DFT results

formula & symmetry & theory & remark & formation energy [eV per atom] \\
\hline
Sn2Si2CGe3 & Pmm2 & r²SCAN & - & 0.35 \\
Fe$_3$Rh & Pm$\bar{3}$m, #221 & r²SCAN & not the ground state & -0.01 \\